First-principles data

compound; theory; d_min(Ru-Ru) [Å]
Σ7 (21-30)[0001] symmetric tilt grain boundary in hcp Ru; DFT (r2SCAN); 2.38